First-principles data

Q: What does DFT (PBEsol) give for BaCa2Zn2Ga2 [#166]?
A: The density of states within about 0.4 eV of the Fermi level is 0.537 states/eV per atom.